Computed values

r2SCAN predicts that hexagonal ZnTi4N3 [P63/mmc, #194] has an absorption of a small sphere in water (400 to 700 nm) of 20 μm²/μm³ and an absorption of a small sphere in water (700 to 1350 nm) of 5.0 μm²/μm³. r2SCAN gives tetragonal LaCuPO [P4/nmm, #129] an absorption of a small sphere in water (400 to 700 nm) of 7.0 μm²/μm³ and an absorption of a small sphere in water (700 to 1350 nm) of 14 μm²/μm³. r2SCAN predicts that orthorhombic LuFeC2 [Amm2, #38] has an absorption of a small sphere in water (400 to 700 nm) of 14 μm²/μm³ and an absorption of a small sphere in water (700 to 1350 nm) of 7.0 μm²/μm³. r2SCAN gives rhombohedral Li4Ga [R-3m, #166] an absorption of a small sphere in water (400 to 700 nm) of 40 μm²/μm³ and an absorption of a small sphere in water (700 to 1350 nm) of 3.1 μm²/μm³.